Calculated properties

Compound	System	Theory	Remark	Arrhenius activation energy of the reaction from the adsorbed state (250 °C) [eV]	Log10 of the rate constant of the reaction from the adsorbed state in s⁻¹ (250 °C)
amorphous SiO2 with 4.1 OH per 100 Å² of surface	reaction O-H* + Ir(acac)3 → O-Ir(acac)2* + Hacac (Ir(acac)3 = tris(acetylacetonato)iridium) at a full inhibitor layer of (dimethylamino)trimethylsilane (bound by SiMe3(NMe2) + H* → SiC3H9* + C2H7N; 2.8 per nm²), 1.45 nm² cell, gas at 10 Pa	transition-state theory on ωB97M-V//r²SCAN+rVV10	not checked against measurements; crowded by its periodic images; from a constrained structure, not a true saddle; one patch of a glass that a learned potential made; the slab has a lower form; with estimated vibrations	4.22	-30.2